{"formula": "MgIr2In", "sg": "P4/mmm", "case": "neutral H interstitial (H_i), 32-atom cell", "xc": "r2SCAN", "density of states within about 0.4 eV of the Fermi level [states/eV per atom]": 0.265}
{"formula": "Nb2VAu2", "sg": "I4/mmm", "case": "Ti on the vanadium site (Ti_V), 1 in 5", "xc": "LDA", "density of states within about 0.4 eV of the Fermi level [states/eV per atom]": 0.763}
{"formula": "CdI2-type hafnium ditelluride", "case": "Al on the Hf site (AlHf), 1 in 9", "xc": "r2SCAN+rVV10", "density of states within about 0.4 eV of the Fermi level [states/eV per atom]": 0.196}
{"formula": "TaRhNi4", "sg": "F-43m", "xc": "MVS", "density of states within about 0.4 eV of the Fermi level [states/eV per atom]": 1.112}
{"formula": "CsCl-type CoSi", "sg": "Pm-3m", "case": "Cu substituting for Co, 1 in 16", "xc": "LDA", "density of states within about 0.4 eV of the Fermi level [states/eV per atom]": 0.784, "spin polarisation near the Fermi level [%]": -3.95, "net spin moment of the cell [μB]": 1.332, "largest spin moment on one atom [μB]": 0.168}
{"formula": "LuHf2In5", "sg": "Cmmm", "xc": "r2SCAN+SOC", "density of states within about 0.4 eV of the Fermi level [states/eV per atom]": 0.567}
{"formula": "IrPd2Zn5", "sg": "I4/mmm", "xc": "PBEsol", "density of states within about 0.4 eV of the Fermi level [states/eV per atom]": 0.292}
{"formula": "Zr2RhCo", "sg": "Cmcm", "xc": "HSE06", "density of states within about 0.4 eV of the Fermi level [states/eV per atom]": 0.365}